Computed values

r2SCAN predicts that substitutional Ga on the Sn site in Nb6IrSn [Pm-3] (1 in 4) has a substitution energy of -0.59 eV.

MACE-MPA-0 (machine-learned potential) predicts that Y substituting for Sn in A15 Mo3Sn [Pm-3n] (1 in 8) has a substitution energy of 2.08 eV.

optPBE-vdW gives substitutional Ga on the Sn site in La3Sn4Bi [I4/mcm] (1 in 16) (remark: doubtful: it includes the strain energy of another functional's geometry) a substitution energy of -0.05 eV.

MACE-MPA-0 (machine-learned potential) gives substitutional Bi on the Sn site (site 2 of 4) in Au6CuInSn8 [P-3m1] (1 in 24) a substitution energy of 0.17 eV.

MACE-MPA-0 (machine-learned potential) predicts that substitutional Cs on the Ba site in Ba2CaF6 [Immm] (1 in 8) has a substitution energy of 4.70 eV.

PBEsol gives substitutional Al on the Si site in ZrCoSi [Pnma] (1 in 8) a substitution energy of 1.44 eV.

r2SCAN gives substitutional Zn on the Al site (12-fold site) in Ir5Al6 [C2/m] (1 in 18) a substitution energy of 1.18 eV.

r2SCAN gives substitutional Ni on the Al site in ScAl2Si [P4/mmm] (1 in 16) a substitution energy of -0.68 eV.

r2SCAN+SOC predicts that substitutional Sb on the P site in TaRhP [Pnma] (1 in 8) (remark: doubtful: it includes the strain energy of another functional's geometry) has a substitution energy of 2.35 eV.

r2SCAN+D4 gives substitutional Na on the Li site in Rb2LiCdF6 [Fm-3m] (1 in 4) a substitution energy of 0.44 eV.

SevenNet-l3i5 (machine-learned potential) predicts that substitutional Ca on the In site in InSb-I (1 in 16) has a substitution energy of -0.70 eV.

HSE06 predicts that substitutional Ti on the Ta site (site 1 of 2) in Ta2NbVO10 [Amm2] (1 in 4) (remark: doubtful: it includes the strain energy of another functional's geometry) has a substitution energy of 2.41 eV.

HSE06 predicts that substitutional Li on the Cu site (site 2 of 3) in TiCuAl [Amm2] (1 in 12) (remark: doubtful: it includes the strain energy of another functional's geometry) has a substitution energy of 0.84 eV.

PBEsol gives Ge substituting for P in In2GaPAs2 [P1] (1 in 6) a substitution energy of 1.25 eV.

PBEsol gives substitutional vanadium on the Ru site in Ba2LaRuO6 [R-3] (1 in 4) (remark: not the ground state) a substitution energy of -4.61 eV.

r2SCAN+D3(BJ) predicts that substitutional P on the Se site (site 6 of 7) in Sn3GeSSe7 [Cm] (1 in 21) has a substitution energy of 2.00 eV.